crystal; symmetry; functional; C 2p orbital occupancy per atom; mean energy of the filled carbon 2p states measured from the valence band edge [eV]; H 1s orbital occupancy per atom; mean energy of the filled hydrogen 1s states measured from the valence band edge [eV]; O 2p orbital occupancy per atom; mean energy of the filled oxygen 2p states measured from the valence band edge [eV]
C₁₅H₁₀Br₂N₂O₂; P-1, triclinic; r2SCAN+rVV10; 2.6; -5.86; 0.6; -5.97; 4.3; -5.66